cubic rocksalt (B1) GaN with magnesium and molybdenum substituting 12.5% and 4.17% of the cations, respectively, fully relaxed, single Ga<sub>40</sub>Mg<sub>6</sub>Mo<sub>2</sub>N<sub>48</sub> SQS by r2SCAN (remark: not checked against measurements) → a-axis lattice constant 4.250 Å
a free-standing (011) film of 8 cation layers cut from polar orthorhombic (Pca21) HfO2, polar axis c, with 1 × (OH⁻ added on the positive face and H⁺ added on the negative face) per 37 Å² cell by PBEsol on r2SCAN+rVV10 geometries (remark: not checked against measurements; the bare film is only metastable) → formation energy per pair of surface charges from the clean film and H<sub>2</sub>O (negative when energetically favoured) -2.810 eV
LaCl<sub>3</sub>(10-10) surface, reaction La(NH2)3* → La vacancy + La(NH2)3(g) at a top La atom (originally bonded to 8 Cl), 1.96 nm² supercell by ωB97M-V//r2SCAN+rVV10 (remark: not checked against measurements; a state may be metastable) → etch product desorption energy 5.56 eV
interstitially incorporated Mo in amorphous GeS<sub>2</sub>, charge state +2, E<sub>F</sub> at midgap, averaged over the lowest-energy site of each cell by r2SCAN (remark: not checked against measurements; a learned potential made the glass; the guest binds to a flaw of the glass in some cells; charge or spin leaves the guest in some cells; an electronic state is unsure) → solution energy relative to bulk Mo 1.19 eV, dissolution energy with respect to a free Mo atom -4.43 eV
gaseous Nb((CH3)3CNH)((CH3)3CN)(N(CH3)2)2 by ωB97X-D3(BJ) → electric dipole magnitude 0.91 D
the aqueous conversion of [Sc(C6H5O7)(H2O)4] (distorted pentagonal bipyramidal, singlet, ligand bound by 1 alcohol O and 2 carboxyl O, protonated at carboxyl O) to [Sc(C6H5O7)(H2O)5] (square antiprismatic, singlet, ligand bound by 1 alcohol OH and 2 carboxyl O, protonated at coordinated alcohol O), balanced by liquid water; ligand, in any protonation state: citrate by ωB97M-V/SMD//B3LYP-D4 with no outer waters (remark: not checked against measurements) → Gibbs energy change under standard-state conditions at 25 °C 26.0 kJ mol⁻¹
cleavage of Hf–O in Hf(OH)<sub>3</sub>–OY(OH)<sub>2</sub>(H<sub>2</sub>O) by HF and H<sub>3</sub>O⁺ (aq.), doped or mixed HfO<sub>2</sub> cluster model, pathway with the new ligand coordinating to the metal first, 3 additional explicit waters, preformed etchant complex at 1 mol/L by PBE0-D3(BJ)/SMD//B3LYP-D4 (remark: this method missed its lab check; in ωB97M-V/SMD it lies below a neighboring minimum, so is no barrier from that side; includes the metal's uptake of water; the metal may hold too few waters; forms with a further bridge, which can be much lower, were left out) → Gibbs free energy of the second transition state (H transfer) relative to the separated reactants at 25 °C -163.8 kJ mol⁻¹, free energy at 25 °C of the third activated complex (cleavage of the Hf-O bond) with the separated reactants taken as zero -166.2 kJ mol⁻¹
amorphous Ga-Zn oxide (Ga:Zn = 1:1), O atom (bonded to 1 Ga and 2 Zn; 3.25 Å from the defect) at interstitial H (charge -1; as a hydroxyl; nearest metals Zn at 2.2 Å, Zn at 2.3 Å, Zn at 2.4 Å, Zn at 2.5 Å and Zn at 2.8 Å) by HSE06 on r2SCAN geometries (remark: such values missed their lab check; a learned potential made the glass; metals trap two of the electrons; includes a lasting rearrangement of the glass) → ¹⁷O QCC (C_Q) 4.06 MHz